Calculated properties

r²SCAN predicts that neutral Va_S (next to 1 Nb and 2 V) in a sheet of VMoNbS₆ (27 atoms per supercell) (remark: doubtful: the moment doesn't fit the electron count, so bands are partly filled on this k-mesh) has a net spin moment of the cell of 3.534 μB and a largest spin moment on one atom of 0.814 μB.

PBE0-1/3 predicts that Ge_B (site 2 of 2) in β-NiB₄O₇ (dopant: Ge, 12.5%) has a net spin moment of the cell of 3 μB and a largest spin moment on one atom of 1.802 μB.

r²SCAN predicts that Bi_S (site 3 of 3) in wurtzstannite Cu₂ZnSnS₄ (substituted fraction x = 1/16) has a net spin moment of the cell of 1 μB and a largest spin moment on one atom of 0.198 μB.

LDA gives neutral Vac_Cl (site 4 of 6) in triclinic SbBrCl₃ (P1) (30 atoms per supercell) a net spin moment of the cell of 1 μB and a largest spin moment on one atom of 0.247 μB.

r²SCAN predicts that neutral Vac_Sc (site 1 of 3) in tetragonal Y₃Sc₄InN₈ (P-4m2) (32 atoms per supercell) (remark: doubtful: the moment doesn't fit the electron count, so bands are partly filled on this k-mesh) has a net spin moment of the cell of 2.756 μB and a largest spin moment on one atom of 0.331 μB.

GGA-PBEsol gives Sn_As (site 4 of 6) in trigonal InAl₄BAs₆ (P3m1) (substituted fraction x = 1/24) (remark: doubtful: the moment doesn't fit the electron count, so bands are partly filled on this k-mesh) a net spin moment of the cell of 0.778 μB and a largest spin moment on one atom of 0.095 μB.

r2SCAN+rVV10 gives neutral Vac_Ti in orthorhombic TiSi₄C₅ (Imm2) (50 atoms per supercell) a net spin moment of the cell of 2 μB and a largest spin moment on one atom of 0.481 μB.

BLYP predicts that Ni_Au in orthorhombic RbKAuSb (Amm2) (substituted fraction x = 1/8) has a net spin moment of the cell of 1 μB and a largest spin moment on one atom of 0.660 μB.